DFT results

LDA on r²SCAN+rVV10 geometries gives Ga-site Mg paired with Ga-site Hf at the (21-30) 180° domain boundary in GaN (wurtzite) (IDB* domain wall, kink-to-kink distance 2½ cells, step carried by the kinks already present, charge 0, two-site defect at (0.333, 0.667, 0) and (-0.667, -0.333, 0) of the nonpolar parent unit cell, planar defect density of 1 per 87 Å² of wall) (remark: not checked against measurements) a highest overall energy barrier for domain-wall motion past the defect in the easier direction of 1.286 eV, an overall activation energy for the domain wall to cross the defect, harder direction of 1.351 eV and a barrier to domain-wall motion in the defect-free reference, same wall area of 1.146 eV. r²SCAN+rVV10 predicts that 180° domain wall on (010) in ferroelectric orthorhombic Pca2_1 ZrO2 with N substituted for O at the wall (tetragonal mode preserved across the wall, polar layers in registry, charge state -1, defect at (0.25, 0.75, 0.25) in the nonpolar parent cell, 3-fold coordinated O site, one defect per 54 Å² of wall, wall motion with O remaining inside its cation tetrahedron) (remark: not checked against measurements; the wall slides freely from some places; uncorrected for its images' field, which can attract the wall) has a highest overall energy barrier for domain-wall motion past the defect in the easier direction of 0.457 eV and an overall activation energy for the domain wall to cross the defect, harder direction of 0.468 eV.